Compound & Symmetry & Functional & Result \\
\hline
VWRu & P4/nmm & r²SCAN & electric field gradient Vzz at V 0.55 ×10²¹ V/m²; asymmetry parameter of the electric field gradient at V 0.00; magnitude of CQ(V) 0.696 MHz; highest NQR transition frequency for V 0.149 MHz; electric field gradient Vzz at W 9.23 ×10²¹ V/m²; asymmetry parameter of the electric field gradient at W 0.00 \\
LuMo₂O₇F & P2/c & r²SCAN & magnitude of CQ(Mo) 5.97 MHz; highest NQR transition frequency for Mo 1.61 MHz; electric field gradient Vzz at F 4.06 ×10²¹ V/m²; asymmetry parameter of the electric field gradient at F 0.03 \\